compound; symmetry; functional; specific latent heat of fusion [kJ/kg]
Na2Mg3Cl8; R-3m; PET-MAD corrected by r2SCAN+rVV10; 307